DFT results

Mg2AlGe2P5 (#4) / the study of doping limits (r²SCAN, against HSE06's band edges) / n-type doping limit below the conduction-band bottom: 0.69 eV / p-type doping limit above the valence-band top: 0.79 eV / lower doping limit: 0.69 eV
Sc2OSe2 (#12) / the study of doping limits (r²SCAN, against HSE06's band edges) / n-type doping limit below the conduction-band bottom: -0.70 eV / p-type doping limit above the valence-band top: -0.04 eV
DyY3S6 (P21/m) / the study of doping limits (r²SCAN+rVV10, against HSE06's band edges) / n-type doping limit below the conduction-band bottom: -1.30 eV / p-type doping limit above the valence-band top: 0.05 eV
CuHgInTe3 (Cm) / the study of doping limits (r²SCAN+rVV10, against HSE06's band edges) / n-type doping limit below the conduction-band bottom: 0.14 eV / p-type doping limit above the valence-band top: -0.05 eV
hexagonal Li2O2 (P63/mmc) / the study of doping limits (r²SCAN, against HSE06's band edges) / n-type doping limit below the conduction-band bottom: 2.24 eV / p-type doping limit above the valence-band top: -0.69 eV
SrBi4S7 (#8) / the study of doping limits (r²SCAN+rVV10, against HSE06's band edges) / n-type doping limit below the conduction-band bottom: 0.28 eV / p-type doping limit above the valence-band top: 0.96 eV
Y4C7 (P21/c) / the study of doping limits (r²SCAN, against HSE06's band edges) / n-type doping limit below the conduction-band bottom: -0.54 eV / p-type doping limit above the valence-band top: 0.47 eV / higher doping limit: 0.47 eV
HfSn3O8 (Pmn21) / the study of doping limits (r²SCAN, against HSE06's band edges) / n-type doping limit below the conduction-band bottom: -1.58 eV
PbSnP2S6 (P21) / the study of doping limits (r²SCAN, against HSE06's band edges) / n-type doping limit below the conduction-band bottom: 1.01 eV
Zn2OSe (#122) / the study of doping limits (r²SCAN, against HSE06's band edges) / n-type doping limit below the conduction-band bottom: -1.04 eV / p-type doping limit above the valence-band top: 0.03 eV / lower doping limit: -1.04 eV
Cu2SiS3 (#36) / the study of doping limits (r²SCAN, against HSE06's band edges) / n-type doping limit below the conduction-band bottom: 1.15 eV / p-type doping limit above the valence-band top: -0.44 eV
MgZnGa2Al2Te2Se6 (P2) / the study of doping limits (r²SCAN+rVV10, against HSE06's band edges) / n-type doping limit below the conduction-band bottom: 0.74 eV
Sr4HfO6 (#167) / the study of doping limits (r²SCAN, against HSE06's band edges) / n-type doping limit below the conduction-band bottom: 0.82 eV / p-type doping limit above the valence-band top: 1.39 eV
Mg2GeSe4 (Pnma) / the study of doping limits (r²SCAN, against HSE06's band edges) / n-type doping limit below the conduction-band bottom: 0.32 eV / p-type doping limit above the valence-band top: 0.16 eV
Ba5Ta2O10 (#5) / the study of doping limits (r²SCAN, against HSE06's band edges) / n-type doping limit below the conduction-band bottom: 0.36 eV
Ag2PO3F (silver monofluorophosphate) (#15) / the study of doping limits (r²SCAN, against HSE06's band edges) / n-type doping limit below the conduction-band bottom: 0.74 eV / p-type doping limit above the valence-band top: 0.33 eV
Li3Sr2CuSi2O8 (#18) / the study of doping limits (r²SCAN, against HSE06's band edges) / n-type doping limit below the conduction-band bottom: 3.32 eV
NbW2Se2S3Cl (#160) / the study of doping limits (r²SCAN+rVV10, against HSE06's band edges) / n-type doping limit below the conduction-band bottom: 1.20 eV
BiGa2S4 (#126) / the study of doping limits (r²SCAN, against HSE06's band edges) / n-type doping limit below the conduction-band bottom: 0.71 eV
SrGaSbO (#62) / the study of doping limits (r²SCAN+rVV10, against HSE06's band edges) / n-type doping limit below the conduction-band bottom: 0.03 eV / p-type doping limit above the valence-band top: -0.49 eV
GaSiTe (#164) / the study of doping limits (r²SCAN+rVV10, against HSE06's band edges) / n-type doping limit below the conduction-band bottom: 0.03 eV / p-type doping limit above the valence-band top: -0.81 eV
K15In7Ir8O30 (Cm) / the study of doping limits (r²SCAN, against HSE06's band edges) / n-type doping limit below the conduction-band bottom: 2.49 eV
edgarbaileyite (Hg6Si2O7) / the study of doping limits (r²SCAN+rVV10, against HSE06's band edges) / n-type doping limit below the conduction-band bottom: 0.06 eV
Sn3WTe5 (#7) / the study of doping limits (r²SCAN+rVV10, against HSE06's band edges) / n-type doping limit below the conduction-band bottom: 0.46 eV
Cs2P2S6 (#71) / the study of doping limits (r²SCAN, against HSE06's band edges) / n-type doping limit below the conduction-band bottom: 0.32 eV
CdAl4As4S (#160) / the study of doping limits (r²SCAN, against HSE06's band edges) / n-type doping limit below the conduction-band bottom: 0.56 eV / p-type doping limit above the valence-band top: 0.46 eV / higher doping limit: 0.56 eV
zinc blende aluminum nitride / the study of doping limits (r²SCAN, against HSE06's band edges) / n-type doping limit below the conduction-band bottom: -1.59 eV / p-type doping limit above the valence-band top: 0.44 eV
KBiO3 (Cmcm) / the study of doping limits (r²SCAN, against HSE06's band edges) / n-type doping limit below the conduction-band bottom: -0.21 eV
Mg4InGa7Te16 (#81) / the study of doping limits (r²SCAN, against HSE06's band edges) / n-type doping limit below the conduction-band bottom: 0.13 eV / p-type doping limit above the valence-band top: 0.71 eV / lower doping limit: 0.13 eV
Sb2SeBr4 (P1) / the study of doping limits (r²SCAN+rVV10, against HSE06's band edges) / n-type doping limit below the conduction-band bottom: 1.28 eV
Th3ZrNi4Sn4 (#215) / the study of doping limits (r²SCAN+rVV10, against HSE06's band edges) / n-type doping limit below the conduction-band bottom: -1.31 eV
hexagonal Al4SiC4 / the study of doping limits (r²SCAN, against HSE06's band edges) / n-type doping limit below the conduction-band bottom: 0.81 eV / lower doping limit: 0.81 eV